Simulation summary

Compound	Space group	Theory	Magnetic moment [μB per atom]
CrFe3Te4	P-43m, cubic	GGA-PBEsol	0.93
UAs	P6_3/mmc, hexagonal	HSE	1.50